{"compound": "B4 Ba1 H1 N5", "space_group": "No. 14", "method": "HSE06", "calculated least direct gap [eV]": 3.78}
{"compound": "F1 H1 O9 Zn9", "space_group": "No. 6", "method": "HSE06+D3", "calculated least direct gap [eV]": 2.70, "density [g/cm³]": 5.58, "energy above competing phases [meV/atom]": 14}